DFT results

Within CCSD(T)//ωB97X-D3(BJ), gaseous NiHBr (name: bromohydridonickel) (remark: not checked against measurements) is found to have a VIE of 10.37 eV, an AIE (cation rearranges) of 8.19 eV, an EA_v of 2.47 eV, an adiabatic electron affinity (AEA) of 2.67 eV and a VDE (anion) of 2.74 eV.
CO adsorbed on Si-terminated CoSi2(111) was studied in rev-vdW-DF2 (remark: this method missed its lab check), where its adsorption energy ΔE_ads (exothermic negative) equals -1.53 eV and its formation energy (gas-phase references: CH4, H2O, H2) equals 1.22 eV.
Within r2SCAN on HSE06 geometries, the H-Si pair (H_i–Si_Al) in alpha-Al2O3 (space group R-3c) (charge +1, spin 1/2, about C1 symmetry, nucleus: O with 4 Al at 1.87 to 1.97 Å and 1 H at 2.01 Å, 2.01 Å from the atom with the most spin) (remark: this charge is never the stable one; in a test radical the isotropic part was over 25% off the all-electron value) is found to have a ¹⁷O isotropic hyperfine coupling constant of -45.1 MHz and an anisotropic ¹⁷O hyperfine coupling constant b (A∥ = a + 2b) of -10.4 MHz.
Within ωB97X-D3(BJ), gaseous InF3(CO) (name: carbonyltrifluoroindium) is found to have a r(In-F) (center to ligand) of 1.934 Å, an In–C interatomic distance of 2.509 Å, a C-In-F bond angle of 94 degrees and a θ(F–In–F) of 119 degrees.
A C atom (in CH3; bonded to 3 H, and to Si of the surface; 1.5 Å above the adsorbate-free surface's top heavy atom) of reacted GaMe3 (split into CH3Ga (on Ni and Si) and 2 × CH3 (on Si)) on bare (010) surface of NiSi (space group Pnma, b < a and b < c) (surface coverage 0.89 nm⁻²) was studied in PBEsol ΔSCF on r2SCAN+rVV10 geometries (remark: not checked against measurements; the thin slab distorts; the surface is metastable, as it has a lower form; other products may be lower), where its C 1s XPS chemical shift vs. gas-phase Ga(CH3)3 (C bonded to 3 H and Ga) after adding the surface's pre-adsorption work function equals -1.19 eV.
the reaction cyclo[C(C(CH2)(CH3))CHCHC(CH3)CHCH]* + O* → cyclo[C(C(CH2)2)CHCHC(CH3)CHCH]* + OH* on Ru(10-15) was studied in harmonic transition-state theory on optB88-vdW//rev-vdW-DF2 (remark: the same calculation in rev-vdW-DF2 missed its lab check on barriers), where its log10 k_fwd (s⁻¹ per site, unit coverages) at 200 °C equals -1.6, its log10 k_fwd (s⁻¹ per site, unit coverages) at 300 °C equals 0.9, its log10 k_fwd (s⁻¹ per site, unit coverages) at 400 °C equals 2.7 and its log10 of the backward rate constant in site⁻¹ s⁻¹ at 300 °C and unit coverages equals 1.6.
Within rev-vdW-DF2, adsorbed Al(CH3)2Br on Mo(321) (remark: this method missed its lab check; some starts fell apart, so it may be short-lived) is found to have an adsorption energy ΔE_ads (exothermic negative) of -2.89 eV and a formation energy relative to Al(s), HBr(g), CH4(g) and H2(g) of -2.74 eV.
Within transition-state theory on optB88-vdW//r2SCAN+rVV10, the reaction [C2H5S]* + HfCp(NMe2)3 → NMe2* + [C2H5S]Hf(C5H5)(NMe2)2 (HfCp(NMe2)3 = (cyclopentadienyl)tris(dimethylamido)hafnium) at a full inhibitor layer of ethanethiol (bound by EtSH + OH* → C2H5S* + H2O; 3.3 per nm²) on a-HfO2 slab with 6.7 surface OH per nm² (1.19 nm² surface unit cell, gas-phase pressure of 10 Pa) (remark: not checked against measurements; an unconfirmed saddle; one patch of a glass that a learned potential made; the separated products may be too high; with estimated vibrations) is found to have a log10 of the net rate per site in s⁻¹ at 150 °C, for this reaction in the absence of competing ones of -8.4, a log10 of the net rate per site in s⁻¹ at 250 °C, for this reaction in the absence of competing ones of -7.7 and a log10 of the net rate per site in s⁻¹ at 350 °C, for this reaction in the absence of competing ones of -7.1.
Within HSE06 hybrid DFT, F on C's site next to P on C's site in 4H-SiC (space group P63mc) (in its lowest form at each charge) (remark: not checked against measurements) is found to have an algebraically smallest eigenvalue of Pij, the elastic dipole tensor, in the +2 charge state with EF at the valence-band edge (positive if the crystal expands) of 9.0 eV, an intermediate principal component of the defect elastic dipole in charge state +2, Fermi energy at the valence-band maximum, positive for a defect that expands the host of 19.0 eV and a largest eigenvalue of the defect force-dipole tensor at charge +2, with the Fermi level at the valence band edge (positive when the defect expands the lattice) of 36.8 eV.
the reaction SiOBr(g) → SiBr(g) + O(g) was studied in CCSD(T)//ωB97X-D3(BJ) (remark: not checked against measurements), where its bond dissociation energy at 0 K equals 5.57 eV.
Within r2SCAN on r2SCAN+rVV10 geometries, an N atom (bonded to 2 C and Zr; N-C 1.45 Å, N-Zr 2.11 Å) of intact adsorbed ZrCp(NMe2)3 on Ir(111)-(2×2) with 0.25 ML of O in fcc sites (surface coverage 0.98 nm⁻²) (remark: the hole is probably overscreened in this small cell; a charge-transfer final state, so the main line may lie higher) is found to have a Bader charge of N with the core hole (hole charge included) of -1.19 e and a Bader electrons gained by the adsorbate upon core-hole creation (overestimates the charge transfer) of 0.67.
Y substitutional at the W site of freestanding single-layer 2H-WS2 was studied in rev-vdW-DF2 (remark: such values missed their lab check), where its (+/0) CTL above the VBM equals -0.17 eV, its (+/0) CTL below the CBM equals 2.03 eV, its position of the +1/0 defect transition level relative to E_vac equals -6.09 eV, its (0/-) CTL above the VBM equals 0.67 eV, its (0/-) CTL below the CBM equals 1.19 eV and its position of the 0/-1 defect transition level relative to E_vac equals -5.26 eV.